Simulation summary

TaMoIr2Co4 (space group Amm2, orthorhombic)
functional: mBEEF
net magnetic moment: 0.41 μB per atom

VPb2 (space group P6_222, hexagonal)
functional: r²SCAN+rVV10
remark: not the ground state
net magnetic moment: 1.05 μB per atom